* cubic TiN (titanium nitride) (Fm3̄m), stretched along [100] with all other stress components relaxed to a constant 4 GPa hydrostatic pressure, stress and strain in excess of their hydrostatic values: r2SCAN separation of the titanium–nitrogen neighbours most extended by the load at 0% applied tensile strain 2.106 Å, separation of the titanium–nitrogen neighbours most extended by the load at 1% applied tensile strain 2.127 Å, separation of the titanium–nitrogen neighbours most extended by the load at 2.5% applied tensile strain 2.159 Å, separation of the titanium–nitrogen neighbours most extended by the load at 5% applied tensile strain 2.212 Å, separation of the titanium–nitrogen neighbours most extended by the load at 7.5% applied tensile strain 2.264 Å